Ba2NbIrO6 [Fm-3m] by r2SCAN meta-GGA -> formation energy -2.66 eV/atom
Ti₇Mn₂ [C2/m], +1.6% biaxial strain in the (001) plane by r2SCAN meta-GGA -> density of states within about 0.2 eV of the Fermi level 0.918 states/eV per atom, energy relative to the unstrained cell 6.185 meV/atom, mean in-plane stress, positive in tension 4.093 GPa
potassium lead tribromide [Pnma] by MACE-MPA-0 (machine-learned potential) (remark: doubtful: it relaxed to a cell whose proportions differ from the given one's by over 8%) -> volume 36.3 Å³/atom
Ru₂Ga₂Ge [P-3m1] by MACE-MPA-0 (machine-learned potential) -> volume 16.1 Å³/atom